Relaxed structures from a DFT study of Cu on In's site at the In core of the 90° Shockley partial in InP (F-43m)

They can include metastable forms and reference structures, such as a clean host or a free molecule. Learned potentials proposed many of the starting structures, and made any amorphous part.

The defect in the dipole's cell (CuIn287P288, charge +1, net moment 1 μB), relaxed in r2SCAN:
576
Lattice="20.4103 -20.5032 0.021 22.9027 20.5032 -0.0398 0 0 16.707" pbc="T T T"
In 23.624 -16.657 0.017
P 11.417 -10.676 0.023
In 8.967 -6.363 0.017
In 30.703 -6.424 0.017
P 30.782 -3.859 0.003
P 37.699 -3.927 -0.003
P 8.889 -3.795 0.019
In 3.973 -2.984 0.012
In 1.131 0.427 0.01
Cu 15.142 0.712 0.028
P 36.882 2.934 -0.007
P 17.415 6.41 -0.007
P 24.591 6.418 -0.012
P 31.879 6.356 0.037
In 34.304 7.243 -0.007
In 19.808 7.262 -0.013
In 27.013 7.265 -0.004
P 12.651 9.801 -0.017
P 19.834 9.818 -0.003
P 27.055 9.828 -0.008
In 15.046 10.635 0.026
In 22.23 10.685 -0.013
In 29.475 10.686 0.007
P 22.185 13.245 -0.017
P 29.454 13.253 -0.013
In 17.397 14.029 -0.008
In 24.59 14.1 -0.021
P 24.465 16.658 -0.036
In 19.646 17.494 -0.032
P 3.563 -0.444 0.082
In 8.32 0.425 0.065
In 31.86 3.777 0.109
P 15.009 13.182 0.083
In 33.187 -3.085 0.285
P 33.936 -0.614 0.899
P 36.009 -0.628 1.741
In 11.73 0.654 1.834
P 12.756 -3.75 1.949
P 15.623 -0.354 1.918
In 12.672 -6.328 2.035
In 15.26 -2.875 2.03
P 30.042 -0.495 1.998
P 22.923 -0.43 2.042
In 18.074 0.411 2.026
In 25.366 0.446 1.982
In 40.866 0.446 2.044
P 18.458 2.964 2.049
P 11.431 3.135 2.04
In 6.761 3.902 2.044
In 13.861 3.923 2.012
In 9.059 7.3 2.028
P 17.633 -17.51 2.092
In 20.044 -16.65 2.099
P 19.916 -14.097 2.095
P 27.085 -14.058 2.071
In 15.03 -13.273 2.099
In 22.321 -13.241 2.094
P 15.037 -10.694 2.093
P 22.286 -10.685 2.086
P 29.448 -10.666 2.074
In 31.86 -9.888 2.082
In 10.211 -9.779 2.115
In 17.464 -9.828 2.093
In 24.683 -9.819 2.086
P 31.846 -7.353 2.087
P 17.517 -7.261 2.092
P 24.719 -7.264 2.079
P 10.229 -7.191 2.104
In 19.943 -6.406 2.084
In 27.117 -6.416 2.079
P 27.223 -3.859 2.067
P 5.237 -3.816 2.11
P 20.092 -3.847 2.083
In 36.518 -3.141 2.1
In 22.514 -2.971 2.069
In 29.62 -3.036 2.087
In 7.659 -2.922 2.139
In 4.827 0.432 2.137
P 4.406 2.974 2.078
P 25.692 2.991 2.054
In 35.544 3.715 2.079
In 20.855 3.839 2.059
In 28.15 3.821 2.067
P 35.507 6.312 2.069
P 20.989 6.399 2.074
P 28.234 6.389 2.078
P 13.838 6.462 2.073
In 30.669 7.231 2.13
In 16.241 7.265 2.077
In 23.39 7.273 2.075
P 16.245 9.809 2.108
P 23.433 9.834 2.077
P 30.702 9.813 2.095
In 18.637 10.661 2.086
In 25.844 10.694 2.078
P 18.59 13.214 2.09
P 25.817 13.258 2.071
In 20.976 14.085 2.073
In 28.234 14.123 2.077
P 20.847 16.642 2.057
In 23.235 17.51 2.051
P 22.867 20.058 2.057
In 34.228 -6.535 2.218
P 33.03 2.883 2.247
P 7.302 -0.372 2.258
P 34.168 -3.998 2.407
In 32.347 0.416 2.644
P 12.375 -0.486 3.99
In 28.819 0.428 4.032
In 37.094 0.426 3.992
In 11.615 -2.963 4.096
P 19.264 -0.426 4.143
P 26.431 -0.438 4.119
P 39.577 -0.438 4.06
In 14.777 0.444 4.143
In 21.719 0.435 4.131
P 14.93 3.002 4.132
P 22.052 2.983 4.144
P 36.853 2.968 4.148
In 17.327 3.845 4.141
In 39.295 3.835 4.132
In 24.476 3.851 4.141
P 10.252 6.516 4.125
P 24.452 16.651 4.144
In 19.645 17.525 4.133
P 21.241 -17.523 4.186
In 23.638 -16.661 4.19
P 16.279 -14.109 4.181
P 23.511 -14.109 4.182
In 18.699 -13.25 4.181
In 25.901 -13.246 4.177
P 11.42 -10.688 4.195
P 18.678 -10.69 4.176
P 25.854 -10.696 4.173
In 28.248 -9.862 4.166
In 13.836 -9.782 4.174
In 21.091 -9.833 4.174
P 21.139 -7.275 4.167
P 28.248 -7.322 4.169
P 13.865 -7.198 4.154
In 30.66 -6.587 4.181
In 16.31 -6.36 4.167
In 23.543 -6.403 4.165
In 9.026 -6.268 4.196
P 30.64 -4.065 4.159
P 37.71 -3.902 4.201
P 16.415 -3.791 4.155
P 23.682 -3.847 4.156
P 9.052 -3.657 4.206
In 3.952 -2.99 4.188
In 18.884 -2.969 4.158
In 26.086 -2.984 4.153
P 3.59 -0.441 4.191
In 1.169 0.432 4.16
P 29.348 2.947 4.177
P 7.877 3.105 4.159
In 10.243 3.99 4.155
P 31.875 6.347 4.242
P 17.406 6.4 4.169
P 24.601 6.414 4.157
In 34.307 7.228 4.164
In 12.658 7.301 4.153
In 19.803 7.255 4.161
In 27.022 7.273 4.161
P 12.643 9.837 4.167
P 19.83 9.81 4.171
P 27.073 9.843 4.162
In 15.054 10.62 4.204
In 22.225 10.679 4.166
In 29.496 10.719 4.175
P 22.181 13.237 4.161
P 29.505 13.302 4.161
In 17.399 14.045 4.184
In 24.584 14.094 4.157
In 31.844 3.768 4.33
P 15.03 13.158 4.26
In 8.364 0.593 4.418
In 32.926 -3.121 4.485
P 32.249 -0.632 5.123
In 10.855 0.625 5.69
P 30.168 -0.629 5.942
P 36.129 -0.501 6.137
In 40.835 0.431 6.15
P 17.526 -7.253 6.244
P 20.096 -3.847 6.235
In 29.582 -3.123 6.233
In 22.519 -2.974 6.242
P 22.903 -0.431 6.223
In 25.322 0.459 6.225
P 18.47 2.976 6.244
P 25.669 3.002 6.24
P 11.431 3.067 6.188
In 20.882 3.841 6.239
In 13.809 3.907 6.202
In 28.113 3.851 6.236
P 13.833 6.447 6.236
P 20.991 6.401 6.25
In 9.059 7.301 6.229
In 23.397 7.266 6.245
P 25.806 13.241 6.244
In 20.978 14.095 6.246
In 28.22 14.097 6.244
P 20.843 16.655 6.225
In 23.232 17.522 6.229
P 22.873 20.073 6.2
P 17.609 -17.52 6.264
In 20.027 -16.664 6.271
P 19.906 -14.107 6.272
P 27.084 -14.059 6.281
In 22.312 -13.252 6.271
In 15.074 -13.23 6.271
P 15.055 -10.664 6.258
P 22.279 -10.695 6.265
P 29.449 -10.662 6.261
In 31.856 -9.868 6.282
In 10.215 -9.784 6.283
In 17.48 -9.815 6.26
In 24.675 -9.828 6.259
P 24.707 -7.275 6.257
P 31.846 -7.329 6.293
P 10.231 -7.194 6.282
In 19.951 -6.405 6.25
In 27.106 -6.444 6.259
In 12.673 -6.33 6.266
P 27.188 -3.891 6.253
P 5.208 -3.849 6.27
P 12.742 -3.741 6.275
In 36.511 -3.049 6.273
In 7.618 -2.942 6.277
In 15.249 -2.947 6.28
In 4.662 0.428 6.326
In 18.134 0.429 6.271
P 4.391 2.981 6.27
In 35.639 3.839 6.279
In 6.754 3.898 6.272
P 28.223 6.411 6.257
P 35.557 6.399 6.254
In 16.236 7.259 6.258
In 30.656 7.258 6.305
P 16.244 9.804 6.292
P 23.431 9.826 6.252
P 30.697 9.832 6.27
In 18.639 10.653 6.26
In 25.843 10.679 6.251
P 18.598 13.203 6.262
In 34.239 -6.525 6.362
P 7.047 -0.44 6.367
P 15.661 -0.399 6.368
P 33.217 2.938 6.429
P 34.193 -3.981 6.481
In 33.846 0.463 6.818
P 10.699 -0.425 8.08
P 26.619 -0.427 8.24
In 29.111 0.437 8.182
In 37.369 0.402 8.17
P 25.873 -10.65 8.35
In 28.273 -9.805 8.345
P 21.136 -7.264 8.344
P 28.302 -7.254 8.35
P 13.896 -7.243 8.332
In 16.337 -6.408 8.344
In 23.544 -6.397 8.345
P 16.478 -3.849 8.335
P 23.689 -3.835 8.333
In 18.928 -2.997 8.336
In 26.095 -2.957 8.333
In 11.297 -2.94 8.28
P 19.344 -0.459 8.32
P 39.761 -0.452 8.285
In 21.754 0.44 8.315
P 36.882 2.933 8.346
P 7.942 2.99 8.339
P 22.06 2.988 8.331
P 29.379 2.977 8.304
P 14.949 3.141 8.336
In 39.298 3.848 8.327
In 10.285 3.927 8.28
In 17.369 3.893 8.337
In 24.479 3.865 8.331
P 17.426 6.436 8.35
P 24.593 6.42 8.341
P 10.255 6.464 8.307
In 34.304 7.241 8.347
In 12.655 7.273 8.326
In 19.824 7.276 8.341
In 27.014 7.264 8.349
P 12.649 9.808 8.337
P 27.053 9.827 8.346
In 22.235 10.69 8.34
P 22.186 13.249 8.336
P 29.448 13.247 8.341
In 17.397 14.03 8.346
In 24.591 14.101 8.333
P 24.463 16.659 8.318
In 19.647 17.494 8.322
P 21.226 -17.524 8.363
In 23.619 -16.656 8.372
P 16.283 -14.097 8.364
P 23.512 -14.099 8.362
In 18.703 -13.241 8.362
In 25.892 -13.197 8.354
P 11.416 -10.678 8.377
P 18.676 -10.679 8.354
In 13.844 -9.815 8.354
In 21.09 -9.825 8.352
In 8.96 -6.375 8.372
In 30.703 -6.425 8.371
P 30.783 -3.859 8.357
P 37.699 -3.926 8.351
P 8.87 -3.81 8.375
In 3.971 -2.984 8.367
P 3.559 -0.443 8.438
In 1.128 0.427 8.365
In 8.251 0.429 8.43
P 31.878 6.355 8.39
P 19.838 9.828 8.352
In 15.046 10.636 8.381
In 29.473 10.681 8.361
P 15.01 13.183 8.437
In 14.649 0.634 8.481
In 31.859 3.776 8.462
In 33.187 -3.085 8.638
P 33.936 -0.614 9.253
In 11.952 0.634 10.005
P 36.009 -0.628 10.095
P 12.749 -3.744 10.302
In 25.377 0.447 10.333
P 17.633 -17.51 10.446
P 19.916 -14.096 10.449
P 27.084 -14.058 10.427
In 22.321 -13.241 10.45
P 15.037 -10.695 10.449
P 22.286 -10.684 10.44
P 29.447 -10.663 10.428
In 31.858 -9.887 10.44
In 17.465 -9.832 10.446
In 24.683 -9.817 10.441
P 31.845 -7.352 10.442
P 17.519 -7.265 10.446
P 24.718 -7.262 10.433
In 19.945 -6.412 10.436
In 27.116 -6.414 10.433
In 12.673 -6.328 10.392
P 20.098 -3.851 10.434
P 27.222 -3.857 10.42
In 15.268 -2.966 10.405
In 22.521 -2.971 10.421
In 29.619 -3.036 10.44
P 30.039 -0.494 10.351
P 22.936 -0.429 10.393
In 18.241 0.433 10.418
In 40.867 0.446 10.4
P 4.401 2.973 10.433
P 18.486 2.983 10.426
P 25.696 2.994 10.409
P 11.422 3.091 10.384
In 35.544 3.715 10.432
In 28.153 3.823 10.421
In 6.756 3.901 10.403
In 20.889 3.852 10.424
In 13.796 3.975 10.442
P 35.507 6.312 10.423
P 20.996 6.409 10.431
P 28.236 6.39 10.432
P 13.838 6.498 10.434
In 9.056 7.304 10.384
In 16.25 7.272 10.445
In 23.399 7.279 10.431
P 23.435 9.839 10.432
P 30.703 9.815 10.449
In 18.639 10.666 10.442
In 25.846 10.696 10.433
P 18.59 13.218 10.444
P 25.817 13.259 10.425
In 20.977 14.087 10.428
In 28.233 14.122 10.433
P 20.847 16.644 10.411
In 23.235 17.511 10.406
P 22.869 20.059 10.415
In 20.044 -16.65 10.455
In 15.03 -13.274 10.453
In 10.213 -9.778 10.47
P 10.231 -7.19 10.459
P 5.234 -3.818 10.464
In 36.518 -3.141 10.454
In 7.656 -2.924 10.501
P 15.83 -0.45 10.453
In 4.815 0.432 10.5
In 30.671 7.232 10.484
P 16.247 9.815 10.463
In 34.228 -6.535 10.572
P 7.284 -0.378 10.632
P 33.029 2.883 10.601
P 34.168 -3.997 10.761
In 32.345 0.416 10.997
P 12.392 -0.459 12.275
In 37.094 0.426 12.346
P 39.577 -0.438 12.414
In 28.819 0.429 12.387
P 21.241 -17.522 12.542
In 23.639 -16.662 12.548
P 16.279 -14.109 12.535
P 23.511 -14.109 12.538
In 18.699 -13.249 12.535
In 25.901 -13.246 12.533
P 18.677 -10.69 12.531
P 25.854 -10.696 12.527
In 28.247 -9.861 12.522
In 13.836 -9.779 12.529
In 21.09 -9.832 12.528
P 21.139 -7.274 12.522
P 28.247 -7.322 12.523
P 13.866 -7.194 12.511
In 30.66 -6.586 12.536
In 16.314 -6.369 12.528
In 23.542 -6.401 12.519
P 30.639 -4.064 12.513
P 16.429 -3.805 12.533
P 23.681 -3.845 12.511
In 3.953 -2.99 12.544
In 18.895 -2.974 12.512
In 26.085 -2.982 12.507
In 11.636 -2.925 12.463
P 19.328 -0.438 12.541
P 26.43 -0.435 12.476
In 1.172 0.432 12.521
In 21.764 0.436 12.502
P 29.348 2.948 12.532
P 14.929 2.99 12.484
P 22.063 2.987 12.511
P 36.853 2.968 12.502
P 7.881 3.094 12.509
In 17.322 3.84 12.524
In 39.294 3.835 12.486
In 24.485 3.855 12.5
In 10.246 3.984 12.491
P 17.408 6.397 12.529
P 24.605 6.417 12.513
P 10.253 6.512 12.473
In 34.308 7.229 12.518
In 12.657 7.304 12.53
In 19.804 7.254 12.522
In 27.026 7.276 12.516
P 12.642 9.84 12.525
P 19.83 9.809 12.525
P 27.076 9.846 12.517
In 22.226 10.679 12.521
In 29.499 10.723 12.529
P 22.182 13.238 12.515
P 29.51 13.307 12.514
In 17.399 14.046 12.539
In 24.584 14.094 12.511
P 24.452 16.651 12.498
In 19.645 17.526 12.487
P 11.421 -10.686 12.55
In 9.032 -6.259 12.552
P 37.71 -3.902 12.555
P 9.067 -3.649 12.557
P 3.592 -0.442 12.56
In 14.781 0.424 12.605
P 31.875 6.348 12.596
In 15.053 10.622 12.561
P 15.03 13.159 12.614
In 31.844 3.769 12.684
In 32.925 -3.121 12.839
In 8.39 0.583 12.774
P 32.247 -0.632 13.476
In 10.904 0.653 14.006
P 30.167 -0.629 14.297
P 36.128 -0.501 14.49
In 40.834 0.432 14.504
P 11.446 3.09 14.525
P 17.609 -17.52 14.618
In 20.027 -16.663 14.626
P 19.906 -14.106 14.626
P 27.088 -14.064 14.634
In 22.312 -13.251 14.625
In 15.073 -13.229 14.624
P 15.055 -10.662 14.612
P 22.278 -10.693 14.62
P 29.45 -10.666 14.613
In 31.856 -9.867 14.64
In 10.217 -9.776 14.637
In 17.48 -9.814 14.616
In 24.674 -9.827 14.612
P 17.527 -7.254 14.606
P 24.705 -7.274 14.611
P 31.845 -7.329 14.648
P 10.239 -7.187 14.635
In 19.95 -6.402 14.607
In 27.106 -6.444 14.613
In 12.678 -6.305 14.621
P 27.187 -3.891 14.608
P 5.216 -3.847 14.623
P 20.096 -3.847 14.596
P 12.766 -3.72 14.631
In 29.58 -3.123 14.587
In 22.518 -2.974 14.6
In 36.511 -3.049 14.627
In 7.628 -2.943 14.627
In 15.276 -2.861 14.648
P 22.914 -0.432 14.601
In 18.086 0.404 14.626
In 25.328 0.46 14.589
P 4.399 2.979 14.624
P 18.461 2.959 14.612
P 25.672 3.003 14.599
In 20.86 3.835 14.599
In 35.639 3.84 14.632
In 6.764 3.892 14.623
In 13.855 3.861 14.612
In 28.115 3.853 14.592
P 13.838 6.419 14.591
P 20.991 6.396 14.606
P 28.225 6.413 14.612
P 35.557 6.4 14.608
In 9.064 7.296 14.581
In 16.23 7.256 14.62
In 23.394 7.264 14.601
P 16.244 9.803 14.645
P 23.432 9.825 14.606
P 30.7 9.836 14.624
In 18.638 10.651 14.615
In 25.843 10.68 14.605
P 18.598 13.202 14.616
P 25.809 13.242 14.598
In 20.978 14.094 14.6
In 28.224 14.1 14.597
P 20.843 16.654 14.579
In 23.232 17.522 14.584
P 22.871 20.073 14.556
In 34.238 -6.524 14.716
P 7.075 -0.439 14.733
In 4.686 0.427 14.688
In 30.657 7.261 14.659
P 34.192 -3.981 14.834
P 15.638 -0.343 14.825
P 33.217 2.939 14.783
In 33.845 0.463 15.171
P 10.818 -0.382 16.448
In 29.112 0.437 16.539
In 37.368 0.402 16.523
In 11.324 -2.923 16.639
P 39.759 -0.453 16.638
P 26.621 -0.428 16.603
In 10.289 3.926 16.614
P 21.23 -17.523 16.716
P 16.283 -14.096 16.717
P 23.514 -14.1 16.714
In 18.703 -13.24 16.716
In 25.894 -13.198 16.704
P 18.675 -10.679 16.71
P 25.874 -10.651 16.702
In 13.844 -9.808 16.707
In 21.089 -9.823 16.707
In 28.274 -9.808 16.698
P 21.135 -7.263 16.701
P 28.302 -7.256 16.703
P 13.897 -7.238 16.684
In 16.335 -6.388 16.701
In 23.543 -6.397 16.7
P 16.474 -3.838 16.695
P 23.688 -3.836 16.69
In 18.917 -2.984 16.692
In 26.093 -2.957 16.688
P 19.319 -0.451 16.686
In 21.723 0.437 16.679
P 14.926 2.923 16.679
P 7.951 2.983 16.692
P 22.053 2.984 16.685
P 29.381 2.977 16.659
In 39.298 3.849 16.681
In 17.267 3.858 16.683
In 24.47 3.863 16.686
P 10.262 6.463 16.66
In 12.668 7.263 16.675
